Simulation summary

HSE run on UReB3 in P63/mmc, +1.6% uniaxial strain along [11-20] (remark: doubtful: the average over energy may be far from the value at the Fermi level itself, and can even change the other way) finished: DOS within ~0.2 eV of E_F = 0.306 states/eV per atom
SCAN run on Pb3SnS3Te in Amm2 (remark: doubtful: it includes the strain energy of another functional's geometry) finished: ΔE_f = -0.45 eV/atom